DFT results

| compound | system | functional | remark | result |
|---|---|---|---|---|
| amorphous SiO2 with 4.1 OH per nm² | surface O atom (bonded to H and Si, and to Mo of the adsorbate; donating an H bond to O; 0.1 Å below the adsorbate-free surface's top heavy atom) beside intact adsorbed MoCl5, coverage 0.69 per nm² | r²SCAN ΔSCF on r²SCAN+rVV10 geometries | its lab check passed, but had no case like this; one small patch, and a learned potential made the glass; the surface is metastable, as it has a lower form | binding energy Eb of the oxygen 1s level with respect to the vacuum level of the surface without adsorbates (calibrated to one measured line) 538.78 eV; O 1s chemical shift referenced to the substrate's own O 1s line 0.57 eV; O 1s XPS shift due to initial-state effects, measured from the substrate's own peak 0.79 eV; final-state relaxation term in BE(O 1s) − BE(substrate O 1s) -0.22 eV |
| hydroxyl-covered monoclinic HfO2(-111) with OH densities of 2.3 nm⁻² (terminal) and 2.3 nm⁻² (bridging) | surface O atom (bonded to 3 Hf, and to V of the adsorbate; 1.4 Å below the adsorbate-free surface's top heavy atom) beside the adsorbed product of the step O-H* + VO(OiPr)3 → O-VO(OiPr)2* + iPrOH, adsorbed at a surface density of 0.76 × 10¹⁴ per cm² | HSE06 ΔSCF on r²SCAN+rVV10 geometries | its lab check passed, but had no case like this; the product may have lower forms | binding energy Eb of the oxygen 1s level with respect to the vacuum level of the surface without adsorbates (calibrated to one measured line) 534.95 eV; O 1s chemical shift referenced to the substrate's own O 1s line -0.25 eV |